Benchmark for NiPSe3 (C2/m)

### Band gap
| source | value | notes |
|---|---|---|
| HSE06 | 2.42 eV | calculated |
| PBE | 0.31 eV | calculated |
| r2SCAN+rVV10 | 1.22 eV | calculated |
| measured | 1.2 eV | optical gap |